First-principles data

Calculations on Hf$_3$TaWC$_5$ (space group #44) with DFT-PBEsol yield a volume of 11.5 Å³/atom.
With DFT-r2SCAN, we obtain for a nanosheet of BiSbSeTe$_2$ (space group #160) (3-layer-thick film) (remark: doubtful) an electron affinity of 4.61 eV.
Calculations on Al$_2$NAs (space group #115) with WC yield a density of states within about 0.4 eV of the Fermi level of 0.206 states/eV per atom.
With DFT (LDA), we obtain for the (10-10) face of MgScPtSi (space group #186) (7.5 Å slab) a density of states within about 0.2 eV of the Fermi level of 0.446 states/eV per atom.
With DFT-PBEsol, we obtain for a nanosheet of NbWS$_2$Te$_2$ (remark: doubtful) a density of states within about 0.4 eV of the Fermi level of 0.513 states/eV per atom.
With PBEsol+D3(BJ), we obtain for a neutral As interstitial in Al2AsSb (space group P3m1) (48-atom cell, from the pure elements) (remark: doubtful: it includes the strain energy of another functional's geometry) a defect formation energy of 1.59 eV.
Calculations on the (010) face of BaSbCl (space group #9) (5.3 Å slab) with DFT-HSE06 (remark: doubtful: the cells may differ in a second way, such as a distortion that only some of them made, so their differences needn't come from the stated change) yield a calculated smallest direct gap of 0.529 eV.
With DFT (LDA), we obtain for a sheet of SnGeSe2 (space group Pmc21) (1 layer) (remark: doubtful) an electron affinity of 3.62 eV.